First-principles data

Calculations on AlBP2 (P-4m2) with GGA-PBEsol (remark: without LO-TO splitting) yield a highest-frequency Γ mode without LO–TO splitting of 666 cm⁻¹.
Calculations on rhombohedral ZnSiN2 (R3m) ((0001) in-plane biaxial strain of +2.4%) with PET-OMat-S+D3(BJ) (machine-learned potential) (remark: without LO-TO splitting) yield a highest-frequency Γ mode without LO–TO splitting of 977 cm⁻¹.